Calculated properties

Q: What does rev-vdW-DF2 give for NSOF<sub>7</sub> (P1, triclinic)?
A: The formation energy is -1.40 eV per atom.

Task: estimate the r2SCAN result for Zr<sub>3</sub>Ti<sub>2</sub>AlSi<sub>2</sub>N (Cmcm, orthorhombic).
Answer: formation energy -1.07 eV per atom